crystal & system & functional & remark & activation barrier relative to the adsorbed state [eV] & saddle-point energy relative to the separated reactants [eV] & E$_a$,rev (from adsorbed products) [eV] & overall energy barrier including desorption (largest rise from any state to a later one) [eV] \\
\hline
α-cristobalite SiO2(101) with 4.9 single silanols per nm² & reaction O-Cu(dmap)* + H2 → O-CuH* + Hdmap (co-reactant's ligand exchange; following O-H* + Cu(dmap)2 → O-Cu(dmap)* + Hdmap; the grafted Cu is bonded to one O and one OH of the surface; dmap = 1-dimethylamino-2-propoxo), 1.63 nm² cell & HSE06-D3(BJ)//r2SCAN+rVV10 & r2SCAN+rVV10 missed its lab check on barriers; the reference surface relaxed to a lower form & 1.17 & 1.10 & 0.80 & 1.91 \\